Formula; Symmetry; Method; net magnetic moment μ [μ_B/atom]
CdZnGe2O6; C2/c; HSE; 0.00
BaSi8; No. 166; r²SCAN; 0.00
Ga5W2; No. 127; r2SCAN+rVV10; 0.00
TlAu3S2; P-3m1; r2SCAN+rVV10; 0.00
AlPt2SbO8; No. 44; r²SCAN; 0.00
lautite (CuAsS); Pnma; r2SCAN+rVV10; 0.00
Tl5Cs3; No. 63; r2SCAN+rVV10; 0.00
CrAgTe2; No. 160; r2SCAN+rVV10; 0.00
Na2Cd11; Pm-3; r²SCAN; 0.00
AgNO3; No. 161; r2SCAN+rVV10; 0.00
InLi5S2; No. 129; r2SCAN+rVV10; 0.00
La4BiO4(SO4)(OH)S2; P21/c; r²SCAN; 0.00